Calculated properties

LDA run on PtNi2IrGe2Si2 [Pm] (remark: doubtful: it includes the strain energy of another functional's geometry) finished: formation energy per atom = -0.50 eV/atom
PBEsol run on CuFe2Co2Ni7 intermetallic [P-4m2] finished: density = 9.155 g/cm³, mean nearest-neighbour (NN) spacing = 2.440 Å, unit cell dimension a = 3.501 Å, unit-cell parameter c = 10.42 Å, mean distance between the copper site and the 12 closest atoms = 2.483 Å
PBE run on hafnium titanate (HfTiO4) [Pmn21], [001]–[010] shear strain: +3.38% (remark: doubtful) finished: hole conductivity effective mass (directional harmonic mean) = 4.393 m_0
MACE-MPA-0 (machine-learned potential) run on Tl2Na4CSe [R-3m] finished: formation energy per atom = 0.15 eV/atom
LDA run on tin germanide (SnGe3) [P3m1], under biaxial strain of +1% in the (11-20) plane finished: volume per atom = 25.3 A^3/atom
MACE-MPA-0 (machine-learned potential) run on titanium orthosilicate (TiSiO4) [F-43m], in the SnSiO4 lattice finished: bulk modulus = 69 GPa
PBEsol run on sodium ferrite (NaFeO2) [C2/m], ε_[001] = +1%, uniaxial finished: unit cell dimension a = 5.323 Å, cell length b = 2.950 Å, unit-cell parameter c = 5.642 Å, density = 4.399 g/cm³, mean nearest-neighbour (NN) spacing = 2.091 Å, shortest Na–X distance (X in the first shell) = 2.355 Å [observed: unstrained NaFeO2 (phase not stated): density 4.05 g/cm³]
PBE run on Ru5Pt3 [Pmm2] finished: formation energy per atom = 0.05 eV/atom